DFT results

crystal & space group & theory & result & lab value \\
\hline
monoclinic La4O21PbRb3Ta5 & Pm & DFT-PBEsol & calculated density 6.43 g/cc; E_compound − E_competing phases 78 meV per atom & - \\
rhombohedral MoO12P3Sc & R-3 & DFT-r2SCAN & calculated density 2.95 g/cc; E_compound − E_competing phases 11 meV per atom; E_coh 5.70 eV per atom & - \\
TlSe-type InSe2Tl & - & r²SCAN+rVV10 & calculated density 7.09 g/cc; E_compound − E_competing phases -41 meV per atom; E_coh 3.25 eV per atom & density 7.18 g/cm³ (tetragonal, single crystal, 293 K) \\
Ru4Zn2Si3 & P4/mmm & DFT-r2SCAN & calculated density 8.96 g/cc; E_compound − E_competing phases 24 meV per atom; E_coh 5.17 eV per atom; Fermi-level density of states 0.37 per eV per atom & - \\
In4HfRu(BO3)6 & P-1 & DFT-r2SCAN & calculated density 5.86 g/cc; E_compound − E_competing phases 64 meV per atom; E_coh 6.02 eV per atom & - \\
double perovskite Ca3O6Te & - & DFT-r2SCAN & calculated density 4.40 g/cc; E_compound − E_competing phases -72 meV per atom; E_coh 5.17 eV per atom & - \\
Fe8Co16BeSn7 & Fm-3m & DFT-r2SCAN & calculated density 9.03 g/cc; E_compound − E_competing phases 65 meV per atom; E_coh 4.42 eV per atom; Fermi-level density of states 0.17 per eV per atom & - \\
rhombohedral N3ZnZr2 & R3m & DFT-r2SCAN & calculated density 6.55 g/cc; E_compound − E_competing phases 75 meV per atom; E_coh 5.88 eV per atom; Fermi-level density of states 0.22 per eV per atom & - \\
rhombohedral AlNiPd3Si3 & R3 & DFT-r2SCAN & calculated density 7.58 g/cc; E_compound − E_competing phases 167 meV per atom; E_coh 4.77 eV per atom; Fermi-level density of states 0.34 per eV per atom & - \\
tetragonal Be5Ge2N10Si3 & I-4 & DFT-r2SCAN & calculated density 3.97 g/cc; E_compound − E_competing phases 7 meV per atom; E_coh 5.57 eV per atom & - \\
Ta2W9N18 & P-62m & DFT-r2SCAN & calculated density 12.19 g/cc; E_compound − E_competing phases 20 meV per atom; E_coh 6.64 eV per atom; Fermi-level density of states 0.17 per eV per atom & - \\
monoclinic Al7LiN6O2 & P2/m & DFT-PBEsol & calculated density 3.11 g/cc; E_compound − E_competing phases 23 meV per atom & - \\
Hf2GeTe2 & P-3c1 & r²SCAN+D4 & calculated density 8.43 g/cc; E_compound − E_competing phases 24 meV per atom; Fermi-level density of states 0.26 per eV per atom & - \\
RbK2NaMg6Sn2O12 & C2/m & r²SCAN+rVV10 & calculated density 4.52 g/cc; E_compound − E_competing phases 71 meV per atom; E_coh 4.71 eV per atom & - \\
tetragonal I2Pb & I41/amd & r²SCAN+rVV10 & calculated density 5.88 g/cc; E_compound − E_competing phases 57 meV per atom; E_coh 2.68 eV per atom & I2Pb (2H, P-3m1): density 6.16 g/cm³; I2Pb (P-3m1): cohesive energy 140.5 kcal/mol (298 K) \\
orthorhombic Ir3Sb3Te8 & Cmcm & DFT-r2SCAN & calculated density 7.55 g/cc; E_coh 3.60 eV per atom; Fermi-level density of states 0.216 per eV per atom & - \\
monoclinic S2Sb5Se5 & C2/m & r²SCAN+rVV10 & calculated density 5.47 g/cc; E_compound − E_competing phases 87 meV per atom; E_coh 3.01 eV per atom; Fermi-level density of states 0.19 per eV per atom & - \\
orthorhombic InLiO2 & Pmm2 & DFT-r2SCAN & calculated density 5.88 g/cc; E_compound − E_competing phases 30 meV per atom; E_coh 4.33 eV per atom & - \\
trigonal Ba35O36Zn & P3m1 & r²SCAN0 & calculated density 6.21 g/cc; E_compound − E_competing phases 42 meV per atom & - \\
orthorhombic Sb4Se5Te & Pmn21 & r²SCAN+rVV10 & calculated density 5.83 g/cc; E_compound − E_competing phases 16 meV per atom; E_coh 2.95 eV per atom & - \\
half-Heusler MgPtSb & - & DFT-r2SCAN & calculated density 9.11 g/cc; E_compound − E_competing phases -100 meV per atom; E_coh 4.09 eV per atom; Fermi-level density of states 0.41 per eV per atom & - \\
trigonal N9Si3Ti7 & P3m1 & DFT-r2SCAN & calculated density 4.58 g/cc; E_compound − E_competing phases 91 meV per atom; E_coh 6.31 eV per atom; Fermi-level density of states 0.33 per eV per atom & - \\
LuScCu4 & F-43m & DFT-r2SCAN & calculated density 8.55 g/cc; E_compound − E_competing phases 53 meV per atom; E_coh 4.19 eV per atom; Fermi-level density of states 0.76 per eV per atom & - \\
triclinic Ag3Cl2F2 & P-1 & DFT-r2SCAN & calculated density 5.48 g/cc; E_compound − E_competing phases 3 meV per atom; E_coh 2.79 eV per atom; Fermi-level density of states 0.50 per eV per atom & - \\